Computed values

Task: estimate the HSE06 result for LiNbO3-type ZnTiO3 (R3c, no. 161).
Answer: mean atomic volume 10.2 Å³ per atom

Q: What does r2SCAN give for trigonal Cs5H4 (P-3m1, no. 164)?
A: The E_f is -0.19 eV/atom.